At the r²SCAN level, Lu2OsAg [Fm-3m] shows a plasma frequency of 5.32 eV, a root-mean-square Fermi velocity of 6.41 ×10⁵ m/s and a bulk resistivity × electron mean free path of 11.4 ×10⁻¹⁶ Ω m².
According to r²SCAN, Au2 Ge4 Pd2 Sr3 [Immm, no. 71] has a plasma frequency of 4.00 eV, a root-mean-square Fermi velocity of 5.06 ×10⁵ m/s, a bulk resistivity × electron mean free path of 16.7 ×10⁻¹⁶ Ω m², an ω_p,min of 3.69 eV, a maximum Drude plasma frequency of 4.43 eV and a ρλ product along the best axis of 14.2 ×10⁻¹⁶ Ω m².
According to r²SCAN, Ba1 Ca2 Sr3 [Cmcm, no. 63] has a plasma frequency of 1.63 eV, a root-mean-square Fermi velocity of 2.99 ×10⁵ m/s, a bulk resistivity × electron mean free path of 59.1 ×10⁻¹⁶ Ω m², an ω_p,min of 1.55 eV, a maximum Drude plasma frequency of 1.75 eV and a ρλ product along the best axis of 51.9 ×10⁻¹⁶ Ω m².
At the r²SCAN level, Ge1 Mg1 Ru1 [Pnma, no. 62] shows a plasma frequency of 2.79 eV, a root-mean-square Fermi velocity of 3.51 ×10⁵ m/s, a bulk resistivity × electron mean free path of 23.6 ×10⁻¹⁶ Ω m², an ω_p,min of 2.59 eV, a maximum Drude plasma frequency of 2.94 eV and a ρλ product along the best axis of 20.0 ×10⁻¹⁶ Ω m².
At the r²SCAN level, ScIrSn2 [Cmcm] shows a plasma frequency of 2.79 eV, a root-mean-square Fermi velocity of 3.92 ×10⁵ m/s, a bulk resistivity × electron mean free path of 28.5 ×10⁻¹⁶ Ω m², an ω_p,min of 2.53 eV, a maximum Drude plasma frequency of 2.91 eV and a ρλ product along the best axis of 25.2 ×10⁻¹⁶ Ω m².
At the r²SCAN level, Sc2 Si3 [Fdd2, no. 43] shows a plasma frequency of 2.94 eV, a root-mean-square Fermi velocity of 4.12 ×10⁵ m/s, a bulk resistivity × electron mean free path of 25.3 ×10⁻¹⁶ Ω m², an ω_p,min of 2.45 eV, a maximum Drude plasma frequency of 3.23 eV and a ρλ product along the best axis of 21.8 ×10⁻¹⁶ Ω m².
At the r²SCAN level, B6 Hf2 Y1 [P6/mmm, no. 191] shows a plasma frequency of 5.33 eV, a root-mean-square Fermi velocity of 8.72 ×10⁵ m/s, a bulk resistivity × electron mean free path of 15.2 ×10⁻¹⁶ Ω m², an ω_p,min of 5.08 eV, a maximum Drude plasma frequency of 5.46 eV and a ρλ product along the best axis of 14.2 ×10⁻¹⁶ Ω m².
According to r²SCAN, Zr3Rh2PtZn3 [P-62m] has a plasma frequency of 3.46 eV, a root-mean-square Fermi velocity of 3.31 ×10⁵ m/s, a bulk resistivity × electron mean free path of 15.1 ×10⁻¹⁶ Ω m², an ω_p,min of 2.84 eV, a maximum Drude plasma frequency of 4.46 eV and a ρλ product along the best axis of 9.55 ×10⁻¹⁶ Ω m².
According to r²SCAN, Al5 Ca2 Sn1 Sr3 [P-6m2, no. 187] has a plasma frequency of 2.66 eV, a root-mean-square Fermi velocity of 4.53 ×10⁵ m/s, a bulk resistivity × electron mean free path of 33.4 ×10⁻¹⁶ Ω m², an ω_p,min of 2.60 eV, a maximum Drude plasma frequency of 2.77 eV and a ρλ product along the best axis of 33.2 ×10⁻¹⁶ Ω m².
At the r²SCAN level, N2 Pd1 Pt1 Sr2 [Pmmm, no. 47] shows a plasma frequency of 4.41 eV, a root-mean-square Fermi velocity of 6.19 ×10⁵ m/s, a bulk resistivity × electron mean free path of 16.3 ×10⁻¹⁶ Ω m², an ω_p,min of 0.76 eV, a maximum Drude plasma frequency of 5.90 eV and a ρλ product along the best axis of 10.9 ×10⁻¹⁶ Ω m².
According to r2SCAN+rVV10, Hg1 P1 Sb1 Sn3 [P2₁/m, no. 11] has a plasma frequency of 3.70 eV, a root-mean-square Fermi velocity of 6.83 ×10⁵ m/s, a bulk resistivity × electron mean free path of 26.8 ×10⁻¹⁶ Ω m², an ω_p,min of 3.05 eV, a maximum Drude plasma frequency of 4.08 eV and a ρλ product along the best axis of 22.2 ×10⁻¹⁶ Ω m².
At the r2SCAN+rVV10 level, Ag3Te2Cl2 [C2/m] shows a plasma frequency of 2.28 eV, a root-mean-square Fermi velocity of 3.95 ×10⁵ m/s, a bulk resistivity × electron mean free path of 42.6 ×10⁻¹⁶ Ω m², an ω_p,min of 1.21 eV, a maximum Drude plasma frequency of 3.33 eV and a ρλ product along the best axis of 25.8 ×10⁻¹⁶ Ω m².
According to r²SCAN, Y8AsP3S4 [R-3m] has a plasma frequency of 4.73 eV, a root-mean-square Fermi velocity of 7.83 ×10⁵ m/s, a bulk resistivity × electron mean free path of 18.0 ×10⁻¹⁶ Ω m², an ω_p,min of 4.54 eV, a maximum Drude plasma frequency of 4.82 eV and a ρλ product along the best axis of 17.5 ×10⁻¹⁶ Ω m².
According to r²SCAN, Mn3 Sn1 [Pmmn, no. 59] has a plasma frequency of 2.69 eV, a root-mean-square Fermi velocity of 2.51 ×10⁵ m/s, a bulk resistivity × electron mean free path of 19.1 ×10⁻¹⁶ Ω m², an ω_p,min of 2.33 eV, a maximum Drude plasma frequency of 3.12 eV and a ρλ product along the best axis of 13.8 ×10⁻¹⁶ Ω m².
According to r²SCAN, Pt1 Sc1 [Pnma, no. 62] has a plasma frequency of 3.71 eV, a root-mean-square Fermi velocity of 4.24 ×10⁵ m/s, a bulk resistivity × electron mean free path of 16.1 ×10⁻¹⁶ Ω m², an ω_p,min of 2.96 eV, a maximum Drude plasma frequency of 4.15 eV and a ρλ product along the best axis of 12.8 ×10⁻¹⁶ Ω m².
At the r2SCAN+rVV10 level, In1 Sb3 Zn3 [R-3, no. 148] shows a plasma frequency of 3.52 eV, a root-mean-square Fermi velocity of 6.30 ×10⁵ m/s, a bulk resistivity × electron mean free path of 26.3 ×10⁻¹⁶ Ω m², an ω_p,min of 2.83 eV, a maximum Drude plasma frequency of 3.83 eV and a ρλ product along the best axis of 22.8 ×10⁻¹⁶ Ω m².
According to r²SCAN, Y2Rh5Ge2Bi [P4/mbm] has a plasma frequency of 3.47 eV, a root-mean-square Fermi velocity of 3.47 ×10⁵ m/s, a bulk resistivity × electron mean free path of 16.9 ×10⁻¹⁶ Ω m², an ω_p,min of 2.21 eV, a maximum Drude plasma frequency of 5.13 eV and a ρλ product along the best axis of 8.68 ×10⁻¹⁶ Ω m².
According to r²SCAN, Pt8 V1 [I4/mmm, no. 139] has a plasma frequency of 5.34 eV, a root-mean-square Fermi velocity of 4.02 ×10⁵ m/s, a bulk resistivity × electron mean free path of 7.88 ×10⁻¹⁶ Ω m², an ω_p,min of 5.25 eV, a maximum Drude plasma frequency of 5.53 eV and a ρλ product along the best axis of 7.48 ×10⁻¹⁶ Ω m².
At the r2SCAN+rVV10 level, Ba5 Bi5 Sb2 [C2/m, no. 12] shows a plasma frequency of 1.50 eV, a root-mean-square Fermi velocity of 3.56 ×10⁵ m/s, a bulk resistivity × electron mean free path of 85.0 ×10⁻¹⁶ Ω m², an ω_p,min of 0.62 eV, a maximum Drude plasma frequency of 1.89 eV and a ρλ product along the best axis of 55.5 ×10⁻¹⁶ Ω m².
According to r²SCAN, Mg1 Pd4 Sc2 Sn1 [R-3m, no. 166] has a plasma frequency of 4.24 eV, a root-mean-square Fermi velocity of 5.72 ×10⁵ m/s, a bulk resistivity × electron mean free path of 16.4 ×10⁻¹⁶ Ω m², an ω_p,min of 3.59 eV, a maximum Drude plasma frequency of 4.53 eV and a ρλ product along the best axis of 14.4 ×10⁻¹⁶ Ω m².
According to r²SCAN, Ge5 Yb3 [P-62m, no. 189] has a plasma frequency of 2.68 eV, a root-mean-square Fermi velocity of 3.08 ×10⁵ m/s, a bulk resistivity × electron mean free path of 23.1 ×10⁻¹⁶ Ω m², an ω_p,min of 2.61 eV, a maximum Drude plasma frequency of 2.71 eV and a ρλ product along the best axis of 20.2 ×10⁻¹⁶ Ω m².
According to r²SCAN, Na2RuNbO6 [P21/c] has a plasma frequency of 0.33 eV, a root-mean-square Fermi velocity of 1.52 ×10⁵ m/s, a bulk resistivity × electron mean free path of 859 ×10⁻¹⁶ Ω m², an ω_p,min of 0.03 eV, a maximum Drude plasma frequency of 0.42 eV and a ρλ product along the best axis of 561 ×10⁻¹⁶ Ω m².
According to r²SCAN, CaRhCuGe2 [I-4m2] has a plasma frequency of 5.01 eV, a root-mean-square Fermi velocity of 5.60 ×10⁵ m/s, a bulk resistivity × electron mean free path of 11.9 ×10⁻¹⁶ Ω m², an ω_p,min of 4.96 eV, a maximum Drude plasma frequency of 5.11 eV and a ρλ product along the best axis of 11.4 ×10⁻¹⁶ Ω m².
At the r²SCAN level, Bi6 Nb1 O12 [R-3, no. 148] shows a plasma frequency of 1.46 eV, a root-mean-square Fermi velocity of 1.49 ×10⁵ m/s, a bulk resistivity × electron mean free path of 39.1 ×10⁻¹⁶ Ω m², an ω_p,min of 0.93 eV, a maximum Drude plasma frequency of 1.66 eV and a ρλ product along the best axis of 31.4 ×10⁻¹⁶ Ω m².